compound & symmetry & method & result \\
\hline
La$_2$Au$_3$Ga$_4$Al & P-4m2 & DFT (r2SCAN) & lanthanum 5d density of states at the Fermi energy per eV per lanthanum atom 0.63; lanthanum 4f density of states at the Fermi energy per eV per lanthanum atom 0.096; gold 5d density of states at the Fermi energy per eV per gold atom 0.087; gallium 4s density of states at the Fermi energy per eV per gallium atom 0.036; gallium 4p density of states at the Fermi energy per eV per gallium atom 0.31; aluminum 3p density of states at the Fermi energy per eV per aluminum atom 0.16 \\
Sc$_3$TiNi$_4$ & P4/mmm & DFT (r2SCAN) & absorptive part of the interband relative permittivity at 3 eV 16; absorptive part of the interband relative permittivity at 5 eV 9.7 \\
ZrCo$_4$Pd & F-43m & DFT (r2SCAN) & absorptive part of the interband relative permittivity at 0.5 eV 78; absorptive part of the interband relative permittivity at 0.75 eV 56; absorptive part of the interband relative permittivity at 1 eV 57; absorptive part of the interband relative permittivity at 1.25 eV 50; absorptive part of the interband relative permittivity at 1.5 eV 41; absorptive part of the interband relative permittivity at 2 eV 22 \\
C7H10O6 & P21 & r2SCAN+rVV10 & shear modulus of elasticity 6.5 GPa; modulus of elasticity in tension 17.1 GPa; Poisson's ratio σ 0.32; mass per unit volume 1.68 g cm⁻³; hydrostatic bulk modulus 14.7 GPa; A^U 5.1 \\
Nb$_3$CAs & Cmcm & DFT (r2SCAN) & enthalpy of formation -0.7 eV per atom \\
FeRuPtGa & F-43m & DFT (r2SCAN) & unscreened plasma energy of the conduction electrons 4.43 eV; position of the lowest plasmon resonance 19.85 eV; solar-weighted absorptance of an optically thick sample 47 %; T$_{lum}$ (film thickness 10 nm) 17 %; average imaginary part of the interband relative permittivity (800–2500 nm) 18 \\
CaNi$_3$Sn$_2$ & P6$_3$/mmc & DFT (r2SCAN) & L* (CIELAB colour) 74; colour parameter a* 2; b* value 8; CIELAB chroma 8 \\
Ti$_5$TaCo$_4$ & P4/mmm & DFT (r2SCAN) & local magnetic moment on Ta -0.03 μB \\